Computed values

NiRh5Ga6 (No. 12)
functional: r²SCAN
Ni 3d PDOS per atom integrated over occupied states: 8.9
occupied Ni 3d band center relative to the Fermi level: -2.17 eV
Rh 4d PDOS per atom integrated over occupied states: 8.4
occupied Rh 4d band center relative to the Fermi level: -3.14 eV
Ga 4s PDOS per atom integrated over occupied states: 1.0
occupied Ga 4s band center relative to the Fermi level: -8.17 eV

C16H15N3O4 (P-1)
functional: r2SCAN+rVV10
C 2p PDOS per atom integrated over occupied states: 2.7
DOS-weighted average of E − E_VBM over occupied C 2p states: -4.78 eV
H 1s PDOS per atom integrated over occupied states: 0.7
DOS-weighted average of E − E_VBM over occupied H 1s states: -5.76 eV
O 2p PDOS per atom integrated over occupied states: 4.5
DOS-weighted average of E − E_VBM over occupied O 2p states: -3.30 eV

Ca2YPaN4 (P2/m)
functional: r²SCAN
Y 4d PDOS per atom integrated over occupied states: 1.5
DOS-weighted average of E − E_VBM over occupied Y 4d states: -1.83 eV
Pa 6d PDOS per atom integrated over occupied states: 2.0
DOS-weighted average of E − E_VBM over occupied Pa 6d states: -2.33 eV
Pa 5f PDOS per atom integrated over occupied states: 1.6
DOS-weighted average of E − E_VBM over occupied Pa 5f states: -1.20 eV

LaCm3O4Cl4 (No. 38)
functional: r²SCAN
Cm 5f orbital occupancy per atom: 7.1
occupied Cm 5f band center relative to the VBM: -0.99 eV
O 2p PDOS per atom integrated over occupied states: 4.8
DOS-weighted average of E − E_VBM over occupied O 2p states: -2.20 eV
Cl 3p PDOS per atom integrated over occupied states: 5.4
DOS-weighted average of E − E_VBM over occupied Cl 3p states: -2.69 eV

Ca3CeTh2P6 (C2/m)
functional: r2SCAN+rVV10
Ce 5d PDOS per atom integrated over occupied states: 2.3
Ce 4f PDOS per atom integrated over occupied states: 1.0
DOS-weighted average of E − E_VBM over occupied Ce 4f states: -0.55 eV
Th 6d PDOS per atom integrated over occupied states: 2.5
Th 5f PDOS per atom integrated over occupied states: 0.5
DOS-weighted average of E − E_VBM over occupied Th 5f states: -0.87 eV

Ba2Ag5Zn5 (No. 38)
functional: r²SCAN
Ba 5p PDOS per atom integrated over occupied states: 6.0
occupied Ba 5p band center relative to the Fermi level: -14.13 eV
Ag 4d PDOS per atom integrated over occupied states: 9.9
occupied Ag 4d band center relative to the Fermi level: -5.13 eV
Zn 3d PDOS per atom integrated over occupied states: 10
occupied Zn 3d band center relative to the Fermi level: -7.55 eV

K2InNpBr6 (No. 14)
functional: r2SCAN+U
Np 5f PDOS per atom integrated over occupied states: 4.2
DOS-weighted average of E − E_VBM over occupied Np 5f states: -0.57 eV
Br 4p PDOS per atom integrated over occupied states: 5.5
DOS-weighted average of E − E_VBM over occupied Br 4p states: -2.64 eV

lanthanum oxysulphide (No. 194)
functional: r²SCAN
S 3p PDOS per atom integrated over occupied states: 4.7
DOS-weighted average of E − E_VBM over occupied S 3p states: -0.93 eV